[HSE06] zinc-blende GaAs [F-43m], Ni on Ga's site, in its lowest form at each charge: charge-state -1 relaxation volume, Fermi level pinned to the valence band edge = -3.9 Å3, relaxation volume of the defect with charge -1, electron chemical potential at the CBM = -22.7 Å3, sensitivity of the defect formation energy to biaxial tensile strain in the (001) plane, charge state -1, electron chemical potential at the VBM = 20 meV/%, rate of change of the formation energy with uniaxial-stress tensile strain along [110], q = -1, Fermi energy at the valence band edge, lowest value over orientations = -4 meV/%, maximum strain derivative of the defect formation energy over orientations, uniaxial tension along [110], charge state -1, Fermi level at the VBM = 24 meV/%